{"compound": "(1 1 0) NaCd surface", "space_group": "Fd-3m", "method": "r²SCAN", "specific surface energy [J m⁻²]": 0.43}
{"compound": "η-W3Fe3C", "method": "revTPSS", "maximum on-site magnetic moment [μ_B]": 0.95, "saturation magnetization [T]": 0.00, "abs(P(EF)) [%]": 0.00, "E(lowest non-FM order) − E(FM) [meV per magnetic atom]": -6}